First-principles data

HSE06 run on an As vacancy near the interface of Al2O3 on cation-terminated In0.5Ga0.5As(001), 7.9 Å into the In0.5Ga0.5As from interface 2, the lower cation-terminated (001) face of In0.5Ga0.5As against Al2O3, at a site bonded to 2 Ga + 2 In (remark: one site in one model; one charge is only metastable; the defect moves or rebonds away from this site; includes a wider rearrangement of the stack; not converged with the cell's size; this method missed its lab check) finished: vertical level above valence band of In0.5Ga0.5As (charge -2 to -3) = 1.19 eV, relaxation energy after the vertical transition (charge -2 to -3) = 0.21 eV, vertical level above valence band of In0.5Ga0.5As (charge -3 to -2) = 0.78 eV, relaxation energy after the vertical transition (charge -3 to -2) = 0.21 eV, mass-weighted displacement ΔQ between the charge states (-2/-3) = 5.0 amu^½ Å